Computed values

Task: estimate the AM05 result for Rh3InGaS2 (space group R-3m).
Answer: mean density of states in a window of roughly ±0.4 eV centred on E_F 0.403 states/eV per atom

Q: What does HSE06 give for a Nb dopant on a Sc site in Sc-Hf-Co compound Sc2Hf2Co3 (space group R-3m, rhombohedral) (substituted fraction x = 1/8)?
A: The mean density of states in a window of roughly ±0.4 eV centred on E_F is 0.266 states/eV per atom.

Q: What does HSE03 give for a neutral Pt-on-Pd antisite in MgTiPtPd (space group F-43m) (32-atom cell)?
A: The mean density of states in a window of roughly ±0.4 eV centred on E_F is 0.590 states/eV per atom.

Task: estimate the PBEsol result for trigonal barium silicide (space group P-3m1, trigonal).
Answer: mean density of states in a window of roughly ±0.4 eV centred on E_F 0.368 states/eV per atom